DFT results

Crystal	Symmetry	System	Theory	Adsorption energy of intact CH4 (r²SCAN) [eV]
(1 1 0) C11b TaNi2 surface	-	-	r2SCAN	-0.20
Heusler ScPd2Al	Fm-3m	(110) surface	r2SCAN	-0.26
Sr6Al7O16	I-43d	(100) surface	r2SCAN	-0.28
(1 1 0) ScWTc2 surface	Fm-3m	-	r2SCAN	-0.12
(0 1 0) Na3AlAs2 surface	Ibam	-	r2SCAN	-0.11
(0001) Sr5In2Al3Sn surface	P-6m2	-	r2SCAN	-0.15